Simulation summary

Crystal & Symmetry & Method & Result \\
\hline
tetragonal intermetallic Ni$_6$RuPt & P4/mmm, #123 & DFT-r2SCAN & Fermi-level density of states g(E$_F$) in the presence of SOC 1.06 per eV per atom; cohesive energy including spin-orbit coupling 4.82 eV per atom \\
monoclinic intermetallic Ca$_8$PtAg$_2$ & C2/m, #12 & DFT-r2SCAN & mean atoms-in-molecules (AIM) charge on Ca 1.14 e; mean atoms-in-molecules (AIM) charge on Pt -3.57 e; mean atoms-in-molecules (AIM) charge on Ag -2.76 e \\